- aminated m-HfO2(001) (3.8 μ-NH2 nm⁻², 3.8 μ-OH nm⁻²), Cl atom (bonded to Mo) of intact adsorbed MoO2Cl2, at a coverage of 0.95/nm²: PBEsol ΔSCF on r2SCAN+rVV10 geometries (remark: its lab check passed, but had no case like this; the surface is metastable, as it has a lower form) Cl 2p3/2 core-level binding energy (CLBE, from the surface's pre-adsorption vacuum level, aligned to one measured peak) 203.44 eV
- shorted FeCAP made of (001)-oriented Pca21 ZrO2 and Mo(110) electrodes, 8 cation planes thick, bcc Mo strained to fit the film, abrupt single-domain model, polarization counted from cubic fluorite, with 1/2 F added for each outermost cation at its top interface, at the bottom electrode: RPBE on r2SCAN+rVV10 geometries (remark: the same calculation in r2SCAN+rVV10 missed its lab check; includes any change in the interface's bonding) electron barrier change ΔΦn upon polarization switching (away from the electrode minus toward it) -0.01 eV